Calculated properties

chromium copper selenide (CrCu3Se4) [P-43m] by MACE-MPA-0 (machine-learned potential) → arithmetic mean of the Voigt and Reuss shear moduli 14.53 GPa, VRH-averaged elastic modulus E 36.23 GPa, elastic modulus C11 42.38 GPa, elastic modulus C12 14.54 GPa, elastic modulus C44 14.96 GPa, Poisson's ratio (Voigt–Reuss–Hill average) 0.246
K5PS [P4/mmm] by BEEF-vdW → wavenumber of the lowest-lying optical phonon at the Brillouin zone centre (negative if imaginary) 51.05 cm-1